Computed values

With MACE-MPA-0 (machine-learned potential), we obtain for AgCu3Sn3 (space group I4mm) an energy of formation of 0.07 eV/atom.
Calculations on cubic TiPtNiGa intermetallic (space group F-43m) with LAK yield an energy of formation of -0.67 eV/atom.
Calculations on Ag2HgGeS4 (space group I-42m) with WC (remark: doubtful: it includes the strain energy of another functional's geometry) yield an energy of formation of -0.22 eV/atom.
With PET-MAD-S 1.6 (machine-learned potential), we obtain for monoclinic MgBiF6 (magnesium bismuth fluoride) (space group C2/m) (remark: doubtful: it includes the strain energy of another functional's geometry) an energy of formation of -2.72 eV/atom.